Calculated properties

Formula & Symmetry & System & Method & Calculated bandgap energy [eV] \\
\hline
rhombohedral HfSeS & #160 & start: r²SCAN & GW (G₀W₀@r2SCAN) & 1.83 \\